crystal & system & functional & remark & VBM depth below vacuum [eV] \\
\hline
GeSe (germanium selenide) & 2D sheet, in-plane strain: +2%, biaxial & PBE & - & 4.80 \\
ordered InSe$_{0.5}$S$_{0.5}$ & 2D sheet, in-plane strain: +1.5%, biaxial & HSE06@PBE & doubtful & 6.59 \\
ZrSSe & sheet, -0.8% biaxial strain in its plane & WC & - & 5.69 \\
Ga$_6$TeSe$_2$S$_3$ & 2D sheet, -1.6% uniaxial strain along the shortest lattice vector & r2SCAN+D3(BJ) & doubtful & 6.20 \\
ordered Cd$_{0.5}$Zn$_{0.5}$F$_2$ & 2D sheet, +2.4% uniaxial strain along the shortest lattice vector & LAK & - & 9.14 \\
CdBrI & 2D sheet, in-plane strain: -0.8%, biaxial & PBE0@PBE & doubtful & 7.36 \\
ordered Sn$_{0.5}$Ge$_{0.5}$Se & 2D sheet, in-plane strain: +1%, biaxial & revTPSS & doubtful & 4.67 \\
NbWReS$_6$ & 2D sheet & WC & - & 5.75 \\